First-principles data

## a parallel bilayer of InSe in AbbA AbbA stacking, under a vertical pressure of 2 GPa, sites lettered from the bottom, anions in capitals
r2SCAN+rVV10 results
remark: not checked against measurements
energy (enthalpy) relative to AbbA BccB stacking: 211.77 meV per unit cell
interlayer gap Δz between the interfacial atomic planes: 3.532 Å